Crystal & System & Functional & Remark & ¹⁷O quadrupolar coupling constant C_Q [MHz] \\
\hline
a-InGaZnO$_4$ (cooling rate 270 K/ps) & O atom (bonded to 1 In, 1 Ga and 1 Zn; 3.53 Å from the defect) at interstitial H (charge -1; as a hydroxyl; nearest metals Zn at 2.4 Å, Zn at 2.4 Å, In at 2.5 Å, Ga at 2.6 Å and In at 2.6 Å) & HSE06 on r²SCAN geometries & such values missed their lab check; a learned potential made the glass; metals trap two of the electrons, and in HSE06 such forms are almost never as stable as charge +1; the sign means little, as η is near 1 & 5.72 \\